DFT results

a free-standing (100) film of 6 cation layers cut from polar orthorhombic (Pca21) HfO2, polar axis c, 1×2 cell, bare, doped with 1 Si for Hf per 51 Å² cell, dopants in the middle layers / r2SCAN on r2SCAN+rVV10 geometries (remark: not checked against measurements; includes the doped film's leaving its phase) / energy of solution of silicon from α-cristobalite, releasing monoclinic HfO2: 0.439 eV per Si / absolute difference in vacuum-level step between the doped and undoped films: 0.08 eV
freestanding (001)-oriented ZrO2 thin film 6 cation layers thick, cut from the ferroelectric orthorhombic Pca2_1 phase, polar axis c, 1×2 cell, with 2 × (OH⁻ added on the positive face and H⁺ added on the negative face), doped with 1 Si for Zr per 53 Å² cell, dopants in the middle layers / PBEsol on r2SCAN+rVV10 geometries (remark: not checked against measurements) / energy of solution of silicon from α-cristobalite, releasing monoclinic ZrO2: 1.132 eV per Si
freestanding (001)-oriented Hf0.5Zr0.5O2 thin film 6 cation layers thick, cut from the ferroelectric orthorhombic Pca2_1 phase, polar axis c, Hf and Zr in alternate planes, 1×2 cell, with 2 × (OH⁻ added on the positive face and H⁺ added on the negative face), doped with 1 Si for Hf per 53 Å² cell, dopants in the outermost cation layer at the polarization's positive face / r2SCAN+rVV10 (remark: not checked against measurements) / energy of solution of silicon from α-cristobalite, releasing monoclinic HfO2: 0.017 eV per Si